DFT results

| Formula | Space group | Case | Functional | Result |
|---|---|---|---|---|
| BeO | P42/mnm | -1.2% biaxial strain in the (100) plane | Tersoff (force field) | total energy per atom referenced to zero strain 3.486 meV atom⁻¹; mean biaxial stress (tension positive) -5.948 GPa |
| Cu3TaS2Te2 | Cmm2 | +1.5% uniaxial strain along [010] | r2SCAN meta-GGA | total energy per atom referenced to zero strain 1.000 meV atom⁻¹; applied uniaxial stress (σ > 0 for tension) 0.908 GPa |
| anatase TiO2 | I41/amd | +2% biaxial strain in the (100) plane, other dimensions held | GFN1-xTB (tight binding) | total energy per atom referenced to zero strain 6.155 meV atom⁻¹; mean biaxial stress (tension positive) 4.568 GPa |
| ordered Ba0.25Sr0.5Ca0.25Te | P2/m | biaxial ε∥ = -0.5%, (100) plane | rev-vdW-DF2 | total energy per atom referenced to zero strain 0.359 meV atom⁻¹; mean biaxial stress (tension positive) -0.310 GPa |
| Te2SeSO8 | Cm | biaxial ε∥ = +1%, (010) plane | r2SCAN meta-GGA | total energy per atom referenced to zero strain 0.634 meV atom⁻¹; mean biaxial stress (tension positive) 0.638 GPa |
| B3N2P | Imm2 | biaxial ε∥ = -0.5%, (100) plane | DFT (PBEsol) | total energy per atom referenced to zero strain 0.931 meV atom⁻¹; mean biaxial stress (tension positive) -3.784 GPa |
| MnFe2Co3 | P4/mmm | ε_biax = +2.4% in the (110) plane, all other strains zero | MACE-MPA-0 (machine-learned potential) | total energy per atom referenced to zero strain 19.45 meV atom⁻¹; mean biaxial stress (tension positive) 10.41 GPa |
| AlBiSe | P21/m | [010] axis strained uniaxially by -1.2% | rVV10 | total energy per atom referenced to zero strain 0.809 meV atom⁻¹; applied uniaxial stress (σ > 0 for tension) -0.656 GPa |
| wurtzite GaP | P63mc | biaxial ε∥ = +0.75%, (10-10) plane | PET-OMat-S (machine-learned potential) | total energy per atom referenced to zero strain 1.230 meV atom⁻¹; mean biaxial stress (tension positive) 1.244 GPa |
| HgSe | P3221 | [1-100] axis strained uniaxially by -0.75% | DFT-LDA | total energy per atom referenced to zero strain 0.250 meV atom⁻¹; applied uniaxial stress (σ > 0 for tension) -0.314 GPa |
| ferroelectric LiNbO3 | R3c | [0001] axis strained uniaxially by +2.4% | r2SCAN meta-GGA | total energy per atom referenced to zero strain 3.843 meV atom⁻¹; applied uniaxial stress (σ > 0 for tension) 4.856 GPa |
| ordered Cd0.5Mg0.5S0.5Se0.5 | R3m | biaxial ε∥ = -0.75%, (0001) plane | DFT-LDA | total energy per atom referenced to zero strain 0.856 meV atom⁻¹; mean biaxial stress (tension positive) -0.728 GPa |
| Zr2N2O | I4/mmm | biaxial ε∥ = +1.6%, (001) plane | SevenNet-l3i5 (machine-learned potential) | total energy per atom referenced to zero strain 4.506 meV atom⁻¹; mean biaxial stress (tension positive) 2.467 GPa |
| ZrSHCl | R3m | [1-100] axis strained uniaxially by -1.2% | r2SCAN+D3(BJ) | total energy per atom referenced to zero strain 1.295 meV atom⁻¹; applied uniaxial stress (σ > 0 for tension) -2.058 GPa |
| AlPS3Se | P1 | biaxial ε∥ = +0.8%, (001) plane | PET-OMat-S+D3(BJ) (machine-learned potential) | total energy per atom referenced to zero strain 0.138 meV atom⁻¹; mean biaxial stress (tension positive) 0.103 GPa |
| Al3NPAs | Imm2 | [010] axis strained uniaxially by -0.5% | LAK | total energy per atom referenced to zero strain 0.238 meV atom⁻¹; applied uniaxial stress (σ > 0 for tension) -0.841 GPa |